First-principles data

When Cs2FeCl4 [I4/mmm] is calculated with DFT-LDA, the formation enthalpy is -1.77 eV atom⁻¹. We ran vdW-DF-cx on TaWS2Se2 [P-6m2] and found that its average volume per atom is 19.7 A^3/atom. When NaLiNb2O6 [R3] is calculated with SevenNet-0 (machine-learned potential), the average volume per atom is 12.0 A^3/atom. We ran GGA-PBEsol on GaAlO3 [#8] and found that its lattice constant a is 12.07 angstrom, its b-axis length is 2.983 angstrom, its c lattice constant is 5.723 angstrom, its density is 4.806 g/cm3, its ⟨dNN⟩ is 1.827 angstrom and its lattice angle β of the conventional cell is 103.8 deg. We ran GGA-PBEsol on ordered Hf0.75Zr0.25N [#10] and found that its density is 12.39 g/cm3 and its ⟨dNN⟩ is 2.238 angstrom. When Sr3NCl3 [#221] is calculated with PBE+D3 (remark: doubtful), the average ε∞ is 4.771 and the polarization-averaged long-wavelength refractive index is 2.184. When pyrochlore cadmium pyrotantalate (under biaxial strain of +4.5% in the (110) plane) is calculated with SevenNet-l3i5 (machine-learned potential), the E_strain is 45.54 meV atom⁻¹ and the average in-plane stress (σxx + σyy)/2 (tensile > 0) is 11.77 GPa. When GaSnN2 [#166] (P = 7.5 GPa) is calculated with AM05, the near-Fermi-level density of states (DOS, window half-width ≈ 0.2 eV) is 0.215 states/eV per atom and the average band velocity magnitude at EF is 8.532 10⁵ m/s. When CdVO2S [#123] is calculated with MACE-MPA-0 (machine-learned potential), the average volume per atom is 15.6 A^3/atom. When a 2D sheet of WTe2 (tungsten telluride) (in-plane uniaxial ε = +2%, ⊥ shortest lattice translation) is calculated with GGA-PBE, the calculated bandgap is 0.00 eV. We ran PET-OMat-S (machine-learned potential) on NaLaAg10 [P6/mmm] and found that its elastic stiffness constant C44 is 19.93 GPa. We ran GGA-PBE on TiO2 (titania) [#154] and found that its calculated minimum direct energy gap is 3.491 eV. As measured, TiO2 (anatase, I41/amd) has a smallest direct gap of 3.5 eV. When CaPbHf2O6 [#123] is calculated with GGA-PBEsol (remark: doubtful), the electron effective mass is 0.46 m0. When NaCl-type strontium telluride (under biaxial strain of -1.5% in the (001) plane) is calculated with GGA-PBEsol (remark: without LO-TO splitting), the highest-frequency Γ mode without LO–TO splitting is 132 cm^-1. We ran MACE-MPA-0 (machine-learned potential) on TaNb4N5 [P-6m2] (-1.2% biaxial strain in the (11-20) plane) and found that its E_strain is 7.719 meV atom⁻¹ and its average in-plane stress (σxx + σyy)/2 (tensile > 0) is -9.582 GPa. We ran PBE+U on Na3LuV2O8 [P21/c] and found that its formation enthalpy is -2.71 eV atom⁻¹. We ran MACE-MPA-0 (machine-learned potential) on NbTiN2 [#123] and found that its formation enthalpy is -1.35 eV atom⁻¹. We ran MACE-MPA-0+D3(BJ) (machine-learned potential) on Al3P2As [#119] (at the lattice parameters of Ga3P2As) and found that its elastic stiffness constant C44 is 58.71 GPa, its isotropic Poisson ratio (VRH) is 0.311, its polycrystalline longitudinal sound velocity is 7.278 km/s, its aggregate shear-wave velocity VS is 3.808 km/s and its Debye temperature from elastic constants is 459.0 K. We ran EAM (force field) on Ti2TaNi2Al11 [#99] and found that its G_VRH is 28.22 GPa, its modulus of elasticity (Hill average) is 75.03 GPa, its elastic stiffness constant C11 is 108.8 GPa, its elastic stiffness constant C12 is 83.07 GPa, its elastic stiffness constant C13 is 60.24 GPa and its elastic stiffness constant C33 is 72.31 GPa. When PbCdTe2 [#8] is calculated with rev-vdW-DF2 (remark: doubtful), the near-Fermi-level density of states (DOS, window half-width ≈ 0.2 eV) is 0.215 states/eV per atom. We ran r2SCAN meta-GGA on ordered Pd2Ge0.75Si0.25 [#25] (at the lattice parameters of Ni8Ge3Si) and found that its calculated bandgap is 0.00 eV. We ran optB88-vdW on ordered W0.25Mo0.75S2 [#25] and found that its hole effective mass (harmonic mean over directions) is 0.684 m0. We ran PBE+D3(BJ) on AlB5N6 [#187] and found that its formation enthalpy is -0.76 eV atom⁻¹. We ran GLLB-SC on ordered Ga0.75Al0.25P0.25As0.75 [#38] and found that its calculated minimum direct energy gap is 1.359 eV.